Computed values

A sheet of TiPtSe2STe was studied in PET-MAD-S 1.6 (machine-learned potential), where its E_mix (reference: TiPtSe₃Te and TiPtS₃Te sheets of the same type) equals 2.503 meV atom⁻¹.
Within WC, a two-dimensional crystal of TiPtSeS₂Te (remark: doubtful: it includes the strain energy of another functional's geometry) is found to have an E_mix (reference: TiPtSe₃Te and TiPtS₃Te sheets of the same type) of -16.22 meV atom⁻¹.